| compound | space group | functional | highest zone-centre mode frequency (LO/TO splitting included) [cm-1] | experiment |
|---|---|---|---|---|
| ErPO4 | I41/amd | revPBE | 1126 | - |
| wurtzite gallium nitride | - | BLYP | 677 | zone-centre LO phonon = 735 cm⁻¹ (wurtzite, 298 K) |